formula  symmetry  system  expt.  theory  remark  result
Ag2BGaO4  I-4, no. 82  -  -  r2SCAN + SOC  The undoped crystal's own electrons and holes change the coefficient by 10 μV/K or more up to 10¹⁸ per cm³ at 600 K and up to 10¹⁹ at 900 K, and the second set's often at heavier doping and lower temperature too. Those values, of which some even have their sign reversed, hang on the gap, and on giving electrons and holes the same relaxation time. r2SCAN usually makes a gap too narrow. HSE06 gives these bands a gap of 2.03 eV  equilibrium electron-hole pair density of the undoped crystal at 600 K 4.2e+16 cm⁻³; equilibrium electron-hole pair density of the undoped crystal at 900 K 1.3e+18 cm⁻³
InLaSe2  Amm2, no. 38  -  -  HSE06 + SOC  -  thermopower S (undoped, a direction, 300 K) 112 μV K⁻¹; thermopower S (undoped, a direction, 600 K) 64 μV K⁻¹; thermopower S (undoped, a direction, 900 K) 51 μV K⁻¹; Seebeck coefficient Sb of the undoped material at 300 K -107 μV K⁻¹; Seebeck coefficient Sb of the undoped material at 600 K -51 μV K⁻¹; Seebeck coefficient Sb of the undoped material at 900 K -16 μV K⁻¹
KP2S6Sm  P2_1, no. 4  -  -  r2SCAN  -  elastic constant C44 17.2 GPa; elastic constant C55 9.9 GPa; elastic constant C66 17.7 GPa; elastic constant C15 0.2 GPa; elastic constant C25 1.7 GPa; elastic constant C35 7.0 GPa
ordered Mg0.75Cd0.25Te  P-4m2, no. 115  -  -  r2SCAN+rVV10 and r2SCAN  signs depend on the cell's orientation  piezoelectric strain constant d15 -6.9 pC/N; piezoelectric strain constant d31 -3.8 pC/N
SnSrTe2  R-3m, no. 166  absolute temperature 300 K  -  r2SCAN+rVV10  -  a-axis lattice thermal conductivity 1.6 W/(m·K); κL along b 1.6 W/(m·K); κL along c 1.9 W/(m·K)
N3WY  C2/c, no. 15  -  -  r2SCAN  -  phonon free energy Fph(50 K) 73 meV per atom; phonon free energy Fph(100 K) 71 meV per atom; phonon free energy Fph(200 K) 61 meV per atom; phonon free energy Fph(298 K) 43 meV per atom; phonon free energy Fph(600 K) -45 meV per atom; phonon free energy Fph(1000 K) -216 meV per atom
O12RhY6  R-3, no. 148  absolute temperature 300 K  -  r2SCAN  -  intragranular κ_lat along the a axis (grain size 100 nm) 2.7 W/(m·K); lattice thermal conductivity κL of an individual 100 nm crystallite along the b axis 2.7 W/(m·K); lattice thermal conductivity κL of an individual 100 nm crystallite along the c axis 3.4 W/(m·K)
CuGaSSe  Cc, no. 9  electrons  -  HSE06 + SOC  -  thermopower S with 1e+18 carriers/cm³ at 600 K -349 μV K⁻¹; thermopower S with 1e+19 carriers/cm³ at 600 K -167 μV K⁻¹; thermopower S with 1e+20 carriers/cm³ at 600 K -53 μV K⁻¹
NiAlW2O8  P1  -  -  r2SCAN+U and HSE06  -  k²_max (thickness-shear mode) 6.0 %; maximum e31,f of a clamped film 1.17 C m⁻²; highest figure of merit for piezoelectric energy harvesting 9.9 GPa
In2TeSe4  I4/m  -  -  r2SCAN  -  temperature coefficient of the band gap at 300 K -0.97 meV/K; band gap ZPR -122 meV; band gap renormalization at 300 K -350 meV; change in band gap from 0 to 300 K -228 meV; mean optical dielectric constant 9.10
La2MgSiO6  R-3  at 600 K  -  r2SCAN  -  50% quantile of the κL-weighted phonon frequency distribution for a 100 nm grain size 150 cm^-1; 90% quantile of the κL-weighted phonon frequency distribution for a 100 nm grain size 551 cm^-1
zinc-blende SZn  -  -  electronic permittivity 5.105 (zincblende, polycrystal, CVD multispectral grade, high-frequency limit)  r2SCAN  -  temperature coefficient of the band gap at 300 K -0.54 meV/K; band gap ZPR -128 meV; band gap renormalization at 300 K -232 meV; change in band gap from 0 to 300 K -104 meV; mean optical dielectric constant 5.40